{"compound": "Ag4AsClSe4", "space_group": "No. 82", "system": "temperature: 600", "method": "PET-MAD, anharmonic (SCPH), on a structure that the potential relaxed and DFT didn't", "lowest static phonon frequency in the supercell at 600 K (SCPH, machine-learned potential) [1/cm]": 17, "static frequency of the softest cell-doubling mode at 600 K (SCPH, machine-learned potential) [1/cm]": 17, "static SCPH frequency of the lowest zone-center optical mode at 600 K using an MLIP [1/cm]": 25, "SCPH anharmonicity parameter σ at T = 600 K with quantum nuclear motion, using a machine-learning interatomic potential": 0.50, "V(600 K) from SCPH with an ML potential [Å^3/atom]": 25.60, "F_vib(600 K, SCPH, MLIP) [meV/atom]": -226.4}